Computed values

Formula & Case & Functional & Remark & Result \\
\hline
reaction Al(Me-amd)(CH3)2* → Al(Me-amd)(CH3)* + CH3* on Co(0001) & Me-amd: N,N'-dimethylacetamidinate & rev-vdW-DF2 & this method missed its lab check; an earlier saddle may be higher; only an estimate, as no saddle converged & activation barrier from the adsorbed reactant 0.35 eV; energy of the transition state relative to the gas-phase reactant -1.31 eV \\
elementary step CH3CH(CH2)CH3* + * → CH3C(CH2)CH3* + H* on θ-CuAl2(001) with Al termination & - & r2SCAN+rVV10//rev-vdW-DF2 & the same calculation in rev-vdW-DF2 missed its lab check & activation barrier from the adsorbed reactant 0.96 eV \\
dissociation of adsorbed MoO(NH)Cl into adsorbed MoO(NH) and Cl on Mo/N-terminated β-Mo2N(001) & - & optB88-vdW//rev-vdW-DF2 & the same calculation in rev-vdW-DF2 missed its lab check; the program warned about an electronic state & activation barrier from the adsorbed reactant 0.29 eV \\
reaction Ti(N(CH3)2)2Cp(NH)* → Ti(N(CH3)2)2CpN* + H* on N/Ti-terminated TiN(100) & - & r2SCAN+rVV10//rev-vdW-DF2 & the same calculation in rev-vdW-DF2 missed its lab check & activation barrier from the adsorbed reactant 1.64 eV \\
decomposition of the OH adsorbate to H and O adatoms on aluminum-terminated Al3Ta(110) & - & optB88-vdW//rev-vdW-DF2 & the same calculation in rev-vdW-DF2 missed its lab check & activation barrier from the adsorbed reactant 0.95 eV \\
Cl loss from cyclic CH(SiCl)CHCHCHCH* to cyclic CH(Si)CHCHCHCH* and adsorbed Cl on Si-terminated TaSi2(10-12) & - & optB88-vdW//rev-vdW-DF2 & the same calculation in rev-vdW-DF2 missed its lab check & activation barrier from the adsorbed reactant 0.44 eV \\
CCHCHCHC dissociation into CHCHC and CHC on the Al-terminated (110) surface of γ-TiAl & - & RPBE//rev-vdW-DF2 & a much lower path may exist & activation barrier from the adsorbed reactant 1.52 eV \\
scission of surface-bound CCHCHCHCCHCHC into surface-bound CCHCHCHC and CHCHC on Rh(111) predosed with N to 4.0 atoms/nm² & cell cross-section 1.01 nm^2 & rev-vdW-DF2 & this method missed its lab check on clean surfaces' barriers; the layer rearranges into a higher form than its reference, and a lower one may exist & activation barrier from the adsorbed reactant 1.28 eV; reverse activation barrier from the separately adsorbed products 1.05 eV; energy of the transition state less that on the clean surface, both relative to the gas 0.96 eV \\
conversion of the adsorbed acetylacetonate complex Al(acac)Cl to Al(acac)* and Cl* on NiAl(110) terminated by a mixed aluminum–nickel layer & acac: acetylacetonate & rev-vdW-DF2 & this method missed its lab check; the top lies below the separated reactants or products & activation barrier from the adsorbed reactant 0.58 eV \\
TiSi2(131) surface step SiH3F(ad) → SiH2F(ad) + H(ad) (Strukturbericht C54, Si/Ti-terminated, cell edges a < b < c) & - & rev-vdW-DF2 & this method missed its lab check & activation barrier from the adsorbed reactant 0.10 eV; energy of the transition state relative to the gas-phase reactant -1.20 eV \\
splitting of chemisorbed SiF3N(CH3)2 into adsorbed SiF2N(CH3)2 and a fluorine adatom on Si-terminated NbSi2(10-12) & - & optB88-vdW//rev-vdW-DF2 & the same calculation in rev-vdW-DF2 missed its lab check; the saddle has no imaginary mode on a rigid slab; the surface itself rearranges; DFT didn't follow the whole path & activation barrier from the adsorbed reactant 0.53 eV; energy of the transition state relative to the gas-phase reactant -0.12 eV \\
the reaction SiI3CH2CHCH2* → CH2CHCH2* + SiI3* on Si-terminated CoSi2(111) & - & optB88-vdW//rev-vdW-DF2 & the same calculation in rev-vdW-DF2 missed its lab check & activation barrier from the adsorbed reactant 1.12 eV; energy of the transition state relative to the gas-phase reactant 0.23 eV \\
reaction W((CH3)3CN)(N(CH3)2)2* → W(N(CH3)2)2* + (CH3)3CN* on W(110) & - & RPBE//rev-vdW-DF2 & - & activation barrier from the adsorbed reactant 1.37 eV \\
the reaction MoO(CH3)F3* → MoOF3* + CH3* on Mo(110) & - & r2SCAN+rVV10//rev-vdW-DF2 & the same calculation in rev-vdW-DF2 missed its lab check & activation barrier from the adsorbed reactant 0.28 eV \\
the reaction Al(CH3CH(CH2)CH3)F* → Al(CH3CH(CH2)CH3)* + F* on Al/Ir-terminated IrAl(110) & - & RPBE//rev-vdW-DF2 & - & activation barrier from the adsorbed reactant 0.78 eV \\
CuO(hfac)* → CuO* + hfac* on the Cu(111) surface & hfac: hexafluoroacetylacetonate & rev-vdW-DF2 & this method missed its lab check & activation barrier from the adsorbed reactant 0.94 eV \\
SiCl3N(CH3)2(a) → N(CH3)2(a) + SiCl3(a) at the Si-terminated Mo5Si3(110) surface & - & RPBE//rev-vdW-DF2 & only an estimate, as no saddle converged; further bonds break past the saddle; the reactant is unbound in this method, so this means little & activation barrier from the adsorbed reactant 1.05 eV \\
Ti(C2H4)(CH3)Cl2(a) → Ti(CH3)Cl2(a) + C2H4(a) at the Al-terminated Al3Ti(110) surface & - & RPBE//rev-vdW-DF2 & - & activation barrier from the adsorbed reactant 0.48 eV \\
elementary step SiH2Cl2* → SiHCl2* + H* on the Ru/Si-terminated (110) surface of RuSi in the CsCl structure type & - & RPBE//rev-vdW-DF2 & it probably has a faster way to split & activation barrier from the adsorbed reactant 0.33 eV; energy of the transition state relative to the gas-phase reactant -0.46 eV \\
reaction Ru(dmpd)2* → Ru(CH3C(CH)CHC(CH2)CH3)(dmpd)* + H* on Ru(0001) precovered with 7.5 NH per nm² & 1.59 nm² cell, dmpd: 2,4-dimethylpentadienyl & RPBE//rev-vdW-DF2 & the barrier may be too high, as the path starts above the reactants' lowest state; the reactant is unbound in this method, so this means little & activation barrier from the adsorbed reactant 1.46 eV \\
reaction HCl* → Cl* + H* on Si-terminated TiSi(210) (axes b < c < a) & - & optB88-vdW//rev-vdW-DF2 & the same calculation in rev-vdW-DF2 missed its lab check; the saddle is mainly another motion than the bond's breaking & activation barrier from the adsorbed reactant 0.01 eV; energy of the transition state relative to the gas-phase reactant -0.48 eV \\
the reaction Ir(Cp)* → Ir* + (Cp)* on Ir(111) precovered with 5.8 O per nm² & 1.03 nm² cell & r2SCAN+rVV10//rev-vdW-DF2 & the same calculation in rev-vdW-DF2 missed its lab check on clean surfaces' barriers; DFT didn't follow the whole path & activation barrier from the adsorbed reactant 2.30 eV; reverse activation barrier from the separately adsorbed products 1.87 eV; energy of the transition state less that on the clean surface, both relative to the gas 1.35 eV \\
elementary step SiH3N(CH3)2* → SiH2N(CH3)2* + H* on the Si-terminated (011) surface of MnP-type RhSi (axes b < a < c) & - & optB88-vdW//rev-vdW-DF2 & the same calculation in rev-vdW-DF2 missed its lab check; it probably has a faster way to split & activation barrier from the adsorbed reactant 0.07 eV; energy of the transition state relative to the gas-phase reactant -1.63 eV \\
*SiClOH → *OH + *SiCl on the Si-terminated (112) facet of tetragonal-phase WSi2 & - & rev-vdW-DF2 & this method missed its lab check & activation barrier from the adsorbed reactant 0.40 eV \\